DFT results

HSE06 run on ordered In0.5Al0.5P0.5Sb0.5(11-20) surface in R3m, thickness t = 10.5 Å (remark: doubtful: it includes the strain energy of another functional's geometry) finished: E_surf = 0.3 J/m^2
PBEsol run on AlO4W in P21/c finished: formation energy = -2.4 eV per atom
TASK run on ordered Sn0.25Si0.25Ge0.5(010) surface in Pmc21, 21.3 Å slab, dangling bonds saturated with H finished: E_vac − E_CBM = 3.4 eV
r²SCAN+SOC run on Mg2N3Ta(110) surface in C2/c, thickness t = 9.9 Å finished: E_vac − E_CBM = 2.1 eV
r²SCAN+SOC run on BaIn4IrRh2(10-10) surface in R-3m, thickness t = 3.9 Å (remark: doubtful: it includes the strain energy of another functional's geometry) finished: E_surf = 1.0 J/m^2
r2SCAN run on YbCuSb in Cmc21, As substituting for Sb, 1 in 8 (remark: doubtful: the cells may differ in a second way, such as a distortion that only some of them made, so their differences needn't come from the stated change) finished: density of states within about 0.4 eV of the Fermi energy = 0.059 states/eV per atom
HSE06 run on ordered In0.75Al0.25As0.5Sb0.5(11-20) surface in P3m1, thickness t = 8.8 Å (remark: doubtful: it includes the strain energy of another functional's geometry) finished: E_surf = 0.3 J/m^2
MACE-MPA-0 (machine-learned potential) run on YZnNiGe2 in I-4m2, Zr substituting for Y, 1 in 5 finished: energy of substitution = 1.1 eV
r2SCAN run on MgTiO3 (magnesium titanate) in P-1, (100)-oriented surface, thickness t = 5.0 Å finished: E_vac − E_CBM = 2.0 eV
PET-OMAD-S (machine-learned potential) run on MgPd6Zn5(010) surface in Cmmm, thickness t = 18.4 Å finished: E_surf = 1.5 J/m^2
HSEsol run on Ir4PdTi11 in C2, intermediate pair configuration finished: density of states within about 0.4 eV of the Fermi energy = 0.770 states/eV per atom
r2SCAN run on PtSe2 (platinum diselenide) in R-3m, two-dimensional crystal, thickness of 2 layers finished: computed minimum direct band gap = 1.377 eV
PBE0 run on In6Te2Se3S in P3m1, Pb substituting for In (site 6 of 6), 1 in 18 (remark: doubtful: the k-mesh, or the interpolation on it, may be too coarse) finished: computed widest gap in the density of states around EF = 0.685 eV, total spin magnetic moment of the cell = 1 Bohr magnetons, largest local magnetic moment (spin contribution) = 0.183 Bohr magnetons
vdW-DF-cx run on Cu2O8Sr5 in I4/mmm, N_i^{0} center, cell size N_atoms = 45 finished: computed energy of the lowest unoccupied state relative to the highest occupied state = 0.000 eV
LDA run on SrCu2As2 in P4/nmm, (100) surface, 10.6 Å film (remark: doubtful: it includes the strain energy of another functional's geometry) finished: E_surf = 0.9 J/m^2
r²SCAN+rVV10 run on O6Ta2Ti(001) surface in P42/mnm, thickness t = 4.4 Å finished: computed minimum direct band gap = 1.581 eV